{"compound": "Ag2GeHgS4", "space_group": "I-42m, No. 121", "method": "HSE06 hybrid DFT", "V/N [A^3/atom]": 23.3}
{"compound": "AsBaO8PZr", "space_group": "Cm, No. 8", "method": "vdW-DF3-opt1", "V/N [A^3/atom]": 15.3}
{"compound": "AsBe2Na2Sb", "space_group": "P-3m1, No. 164", "system": "2 + 2 superlattice", "method": "r2SCAN+D3(BJ)", "V/N [A^3/atom]": 20.3}
{"compound": "ScTi3N4", "space_group": "Cmmm", "method": "HSE06 hybrid DFT", "V/N [A^3/atom]": 9.7}
{"compound": "GeInIr2", "space_group": "P4/mmm, No. 123", "method": "HSE06 hybrid DFT", "V/N [A^3/atom]": 15.4}
{"compound": "AgCu4Li5", "space_group": "Cmmm, No. 65", "system": "-2.25% uniaxial strain along [100]", "method": "DFT-LDA", "V/N [A^3/atom]": 12.5}
{"compound": "Rb4SeTe", "space_group": "R-3m, No. 166", "method": "vdW-DF3-opt1", "V/N [A^3/atom]": 45.3}
{"compound": "Al5Cu4Rh", "space_group": "P4/m, No. 83", "method": "LAK", "V/N [A^3/atom]": 13.3}